Computed values

At the B3LYP-D4/C-PCM with 12 explicit outer waters level, Pd(C$_{2}$H$_{3}$N$_{3}$)$_{2}$(H$_{2}$O)$_{2}$²⁺ (aq) (square planar, singlet, ligand bound by 2 ring N, protonated at ring N ×2; ligand, in any protonation state: 1,2,4-triazole) shows a mean bond length from Pd to the ligand's ring N of 1.998 Å, a mean bond length from Pd to water of 2.056 Å, a number of hydrogen bonds donated to the outer waters of 6 and a number of hydrogen bonds accepted from the outer waters of 2.